Q: What does r²SCAN with HSE06 band edges give for the GaN (000-1)–PtSb interface (remark: this method failed its lab check)?
A: The electron Schottky barrier is 1.82 eV and the hole Schottky barrier is 1.33 eV.

Q: What does r²SCAN+rVV10 give for a film of Ni3N (10-11) on LaCuO2 (11-20) (remark: this method failed a lab check: work of separation)?
A: The separation work is 1.78 J/m2.

Q: What does r²SCAN with HSE06 band edges give for Ni2Si on AlSb(110) (remark: this method failed a lab check: a barrier's change between two contacts on one III–V crystal; this method failed a lab check: a barrier's change between two nitrides or other such compounds on Si or Ge)?
A: The electron Schottky barrier is 0.89 eV and the hole Schottky barrier is 0.68 eV.

Q: What does DFT (r2SCAN) give for the Ge (111)–ZrGe interface?
A: The interfacial energy is 0.60 J/m2.